DFT results

We ran r2SCAN on NiRh2Ga3 (P4/mmm) and found that its bulk modulus is 198 GPa. We ran r2SCAN+rVV10 shifted to the HSE06 gap on tetragonal Cs2TaSBr5 (I4mm) and found that its onset of direct absorption at 1 per μm is 3.30 eV, its calculated onset above band gap is 0.48 eV, its onset of direct absorption at 10 per μm is 3.82 eV, its direct absorption at 589 nm is 0.00 per μm and its efficiency of an ideal solar cell 0.5 μm thick by direct absorption is 2.4 %.